Simulation summary

freestanding HfO2 membrane with (100) faces and 6 cation layers, derived from the antipolar orthorhombic Pbca polymorph, O exchanged for NH on both surfaces at 2 per 26 Å² each, indexed to lattice parameters 10.0, 5.2 and 5.0 Å / one-shot HSE06 on r2SCAN+rVV10 orbitals and geometries (remark: not checked against measurements; sensitive to the arrangement of H; the k-mesh can miss a band edge) / electron affinity from the bulk CBM, averaged over both surfaces 0.92 eV